DFT results

According to HSE06, the neutral W vacancy (VW) (site 1 of 2) in CoRu5W2 (Amm2, no. 38) (32-atom cell) has a density of states N(E) averaged over approximately EF ± 0.4 eV of 0.574 states/eV per atom.
According to HSE06, Co substituting for Zn in ilmenite-type ZnSiO3 (R-3) (1 in 8) has a substitution energy of -0.1 eV.
At the r2SCAN level, a N-on-O substitution (NO) (site 4 of 4) in FO4RbS (P-1, no. 2) (1 in 16) shows a substitution energy of 2.0 eV.
At the r2SCAN level, a neutral Zn vacancy in Pd2ZnIn (Fm-3m) (32-atom cell) shows a density of states N(E) averaged over approximately EF ± 0.4 eV of 0.370 states/eV per atom.
According to MS0, Ba2Lu2CuAgS6 (Amm2) (remark: doubtful: it includes the strain energy of another functional's geometry) has an enthalpy of mixing ΔH_mix from the Cmcm end members BaLuCuS3 and BaLuAgS3 of 1.188 meV/atom.
At the vdW-DF-cx level, CoIrLa (Imma, no. 74) shows a density of states N(E) averaged over approximately EF ± 0.4 eV of 1.242 states/eV per atom and a highest phonon frequency at q = 0 for the cell used in the calculation of 230.7 cm⁻¹.
At the vdW-DF-cx level, the neutral As vacancy (VAs) (site 7 of 7) in Al5As7Ga3P (Pm, no. 6) (32-atom cell) (remark: doubtful: the moment doesn't fit the electron count, so bands are partly filled on this k-mesh) shows a total magnetic moment per cell of 0.591 μ_B and a max. atomic spin moment ms of 0.100 μ_B.
According to HISS+SOC, aluminum antimonide(100) surface (P42/mnm, no. 136) (7.5 Å film) has a calculated band-gap energy of 0.5 eV. Experimentally, bulk AlSb (sphalerite, F-43m) has a band gap of 1.58 eV (300 K, indirect).
At the LDA level, a sheet of Nb2CSe2 shows an E_vac − EF of 5.3 eV.
According to HSE06, the (11-20) surface of InGa3N2As2 (P3m1) (7.2 Å film) (remark: doubtful: it includes the strain energy of another functional's geometry) has an E_surf of -0.2 J/m².
At the evGW0@PBEsol level, Mg2O3Zn (Cmmm, no. 65) shows a calculated largest Eg near the Fermi energy of 4.660 eV and a calculated HOMO-LUMO gap of 4.660 eV.
At the HSE06 level, CaLa2O2RhS4 (P-1, no. 2) shows a density of states N(E) averaged over approximately EF ± 0.4 eV of 0.206 states/eV per atom.
According to r2SCAN, Cu2MgPtSc4 (R-3m, no. 166) has a density of states N(E) averaged over approximately EF ± 0.2 eV of 0.707 states/eV per atom.
At the r2SCAN level, As substituting for S (site 2 of 3) in Mg2Cd3S3Se2 (Imm2) (1 in 9) shows a length of lattice vector a of 4.223 Å, a unit-cell edge length b of 4.235 Å, a c lattice constant of 28.95 Å, an average bond length at the dopant site (4 nearest neighbors) of 2.615 Å and a relative change in volume per atom of 1.176 %.
At the MACE-MPA-0 (machine-learned potential) level, TaCoCuAl (F-43m) shows an average volume per atom of 13 Å3/atom.
According to r2SCAN, a Fe-on-Ni substitution (FeNi) in GaNi2Y2 (Immm, no. 71) (1 in 12) has a length of lattice vector a of 4.190 Å, a unit-cell edge length b of 5.310 Å, a c lattice constant of 8.304 Å, an average bond length at the dopant site (10 nearest neighbors) of 2.805 Å and a relative change in volume per atom of 0.641 %.
According to HSE06, Ru3Ti4W(110) surface (P4/mmm, no. 123) (10.8 Å film) has a calculated band-gap energy of 0.0 eV.
According to r2SCAN0, potassium magnesium chloride (P4/mbm, no. 127) has a calculated largest Eg near the Fermi energy of 7.357 eV and a calculated HOMO-LUMO gap of 7.357 eV.
According to HISS, Fe substituting for Sn in stannite Cu2CdSnSe4 (I-42m) (1 in 4) has a calculated largest Eg near the Fermi energy of 1.035 eV, a calculated HOMO-LUMO gap of 0.000 eV, a total magnetic moment per cell of 4 μ_B and a max. atomic spin moment ms of 3.913 μ_B. When undoped Cu2CdSnSe4 (stannite, I-42m) is measured, the band gap is 0.94 eV (direct).
According to HSE06, LaNiO4Sr(100) surface (I4mm, no. 107) (3.8 Å film) (remark: doubtful: it includes the strain energy of another functional's geometry) has an E_surf of 0.9 J/m².
According to PBEsol, a neutral H interstitial in Hf3ZrC4 (P4/mmm) (32-atom cell, from the pure elements) has an E_form of 0.7 eV.
At the PBEsol level, a N-on-O substitution (NO) (site 2 of 3) in O8P2RbTa (C2/m, no. 12) (1 in 24) shows a total magnetic moment per cell of 1 μ_B and a max. atomic spin moment ms of 0.530 μ_B.
According to PBEsol+DMFT, ilmenite-type lithium niobate (R-3, no. 148) has a largest paramagnetic-state d-shell local moment at long times of 0.000 μ_B and a maximum equal-time d-shell moment of 1.366 μ_B.
According to PBEsol, a Te-on-Cl substitution (TeCl) (6-fold site) in Cl2CsLi (P4/nmm, no. 129) (1 in 16) has a total magnetic moment per cell of 1 μ_B and a max. atomic spin moment ms of 0.489 μ_B.